First-principles data

Within r2SCAN+rVV10, a surface Ru atom (bonded to H and 9 Ru; level with the adsorbate-free surface's top heavy atom) beside reacted RuCpEt(CO)2 (split into C8H10ORu (on Ru) and CO (on Ru)) on bare Ru(0001) (coverage 0.99 per nm²) (remark: other products may be lower) is found to have a bond length Ru-H of 1.91 Å, a shortest bond length Ru-Ru of 2.57 Å and a longest bond length Ru-Ru of 2.73 Å.